First-principles data

| crystal | space group | case | method | remark | result |
|---|---|---|---|---|---|
| La2InGe | Amm2 | - | DFT-PBEsol | - | DOS within ~0.2 eV of E_F 1.028 states/eV per atom; ⟨v_F⟩ 2.240 10⁵ m/s; isotropic shear modulus μ (Hill approximation) 27.31 GPa; Young's modulus E in the Hill approximation 70.82 GPa; ν_H 0.297; longitudinal sound speed in the polycrystalline material 3.745 km/s |
| monoclinic Sr2CaLaTe4 | P2/m | - | PET-OMAD-S (machine-learned potential) | - | formation enthalpy -1.60 eV/atom |
| TiV8Mo3 | P3m1 | Ta substituting for Mo (next to 3 Mo, 1 Ti and 12 V), 1 in 9 | DFT-PBEsol | - | DOS within ~0.4 eV of E_F 0.824 states/eV per atom |
| InGa2BAs4 | R3m | (11-20) surface, 7.8 Å film | DFT-PBEsol | - | CBM depth below vacuum 4.10 eV |
| hexagonal La2PdAgGe2 | P-6m2 | (11-20) face, 6.6 Å film | DFT (r2SCAN) | - | specific surface energy 1.25 J/m2 |
| triclinic ordered In0.5Al0.5Se | P-1 | (100) face, 9.9 Å film | WC | - | CBM depth below vacuum 3.62 eV |
| rhombohedral TaW4S9Te | R3m | neutral Te(W) defect (site 1 of 4), 45-atom cell | r2SCAN+rVV10 | - | average outward relaxation of the first-neighbor shell around the defect 0.190 Å; largest host-atom relaxation distance 0.247 Å |
| hexagonal SrCo2Al9 | P6/mmm | Ni(Co) defect, 1 in 4 | r2SCAN+rVV10 | - | DOS within ~0.4 eV of E_F 0.197 states/eV per atom |
| trigonal ordered Hg0.125Zn0.875S | P3m1 | neutral Hg(Zn) defect (site 4 of 7), 48-atom cell, from the pure elements | DFT (LDA) | doubtful: it includes the strain energy of another functional's geometry | E_form 1.08 eV |
| monoclinic RuRh2Co2Al5 | Cm | - | DFT-PBEsol | without LO-TO splitting | ω_max(Γ) 388 cm⁻¹ |
| Ir2CuO6 | P42/mnm | - | SevenNet-l3i5 (machine-learned potential) | - | formation enthalpy -0.68 eV/atom |
| monoclinic W3Si5Ge | C2 | - | DFT (r2SCAN) | - | Si–neighbour distance averaged over the 10 closest atoms 2.630 Å; Ge–neighbour distance averaged over the 10 closest atoms 2.644 Å |